{"formula": "(100) YCo₂Ga₂ surface", "sg": "I4/mmm", "case": "4.0 Å thick film", "xc": "DFT-r2SCAN", "remark": "doubtful", "surface energy [J/m2]": 1.51}
{"formula": "Cd4HgTe5", "sg": "I-4m2", "xc": "DFT-PBEsol", "lowest optical phonon at the zone centre (negative if imaginary) [cm⁻¹]": 23.03}
{"formula": "MgSc₂Br₆", "sg": "C2/m", "case": "nanosheet, 3L", "xc": "HSE06+D3(BJ)", "density of states within about 0.2 eV of the Fermi level [states/eV per atom]": 0.477}
{"formula": "Ta2Pd", "sg": "P4/nmm", "case": "(100) surface, 8.2 Å film", "xc": "DFT-HSE06", "density of states within about 0.2 eV of the Fermi level [states/eV per atom]": 0.619}
{"formula": "(101) rutile tungsten dioxide surface", "sg": "P4₂/mnm", "case": "4.7 Å thick film", "xc": "DFT-r2SCAN", "density of states within about 0.2 eV of the Fermi level [states/eV per atom]": 0.182}
{"formula": "(001) Zr₄Al surface", "sg": "I4/m", "case": "8.5 Å thick film", "xc": "DFT-HSE06", "density of states within about 0.2 eV of the Fermi level [states/eV per atom]": 0.863}
{"formula": "CdCN2", "sg": "R-3m", "case": "Ge substituting for N, 12.5% Ge", "xc": "DFT-PBEsol", "calculated widest gap near the Fermi level [eV]": 0.804, "calculated gap between filled and empty levels [eV]": 0.000}
{"formula": "Ru₅CoAl₆", "sg": "P4/mmm", "case": "neutral Ru vacancy (VRu) (site 2 of 3), supercell of 24 atoms", "xc": "DFT-r2SCAN", "mean outward shift of the defect site's first shell of neighbours [Å]": -0.014, "largest shift of a host atom [Å]": 0.036}